DFT results

## rock-salt CdTe [Fm-3m], -2.25% uniaxial strain along [110], other dimensions held
DFT-r2SCAN results
mean distance to the nearest neighbour: 3.008 Å
shortest distance from Cd to its first shell of neighbours: 3.008 Å
longest distance from Cd to its first shell of neighbours: 3.042 Å

## Sc4Se3Te3 [C2], +3.6% shear strain between [010] and [001]
DFT-PBEsol results
mean distance to the nearest neighbour: 2.708 Å
shortest distance from Te to its first shell of neighbours: 2.816 Å
longest distance from Te to its first shell of neighbours: 2.951 Å

## trigonal I1 Mn1 Ni1 Sb1 [#156], on the lattice of FeNiSbI
DFT-PBEsol results
mean distance to the nearest neighbour: 2.580 Å
mean distance from the Mn site to its 8 nearest neighbours: 2.650 Å

## monoclinic O8 Ti3 V1 [#8], -3% biaxial strain in the (001) plane, other dimensions held
DFT-r2SCAN results
mean distance to the nearest neighbour: 1.808 Å
shortest distance from V to its first shell of neighbours: 1.663 Å
longest distance from V to its first shell of neighbours: 1.663 Å